Simulation summary

When La2TiScO6 [P4/mmm] is calculated with r²SCAN (remark: doubtful: it includes the strain energy of another functional's geometry), the formation enthalpy is -3.6 eV/atom.